Computed values

| Formula | Space group | experiment | Functional | Compression modulus [GPa] |
|---|---|---|---|---|
| ordered InP0.5Sb0.5 | Cm | - | PET-MAD-S 1.6 (machine-learned potential) | 53 |
| ordered AlAs0.75P0.25 | P-43m | - | DFT (PBEsol) | 76 |
| V4Co2Ni2Si3Ge | Fmm2 | - | SevenNet-l3i5 (machine-learned potential) | 224 |
| SiSbAsO7 | P63 | - | SevenNet-0 (machine-learned potential) | 58 |
| Al8As5Bi2Sb | I-42m | - | PET-OMAD-S (machine-learned potential) | 57 |
| TaNbN2 | C2 | - | PET-OMat-S (machine-learned potential) | 332 |
| Co2Pd2Si4TiV3 | Pm | - | SevenNet-l3i5 (machine-learned potential) | 183 |
| InMg3Na8Pb4 | P-6m2 | - | PET-OMAD-S (machine-learned potential) | 20 |
| diamond-cubic Ge | - | bulk modulus 75 GPa (4-coordinated) | r2SCAN meta-GGA | 72 |
| B4C4LuY | P4/m | - | r2SCAN meta-GGA | 188 |
| GeMgO6Sn2 | R3 | - | DFT (PBE) | 122 |
| TaNbCN | Pmm2 | - | PET-OMat-S (machine-learned potential) | 288 |